DFT results

amorphous ZnSnO3, reaction Sn-O + HF → Sn-F + H-O of one molecule with one Sn-O bond, at one 2.03 Å bond picked for a low product, with the attacked Sn bonded to 5 O, and the leaving O to 3 Sn at angles of 114° and 144° to the bond
functional: r²SCAN+rVV10
remark: a learned potential made the glass
calculated Eg (Γ point, unreacted cell without the molecule): 1.22 eV